| Crystal | Symmetry | System | Functional | DOS within ~0.2 eV of E_F [states/eV per atom] |
|---|---|---|---|---|
| GaGeSb | R-3m, no. 166 | (10-11) face, 14.5 Å film | r2SCAN+D3(BJ)+SOC | 0.277 |